With GGA-PBEsol, we obtain for Ta$_8$Nb$_3$ (space group C2/m) ((001) biaxial strain, ε = -2%) a volume of 17.3 Å³ per atom.